DFT results

formula; symmetry; theory; remark; highest zone-center phonon [cm⁻¹]
tetragonal In2Rh; #123; r2SCAN; without LO-TO splitting; 209
rhombohedral TlCdPSe; #160; PBEsol; without LO-TO splitting; 282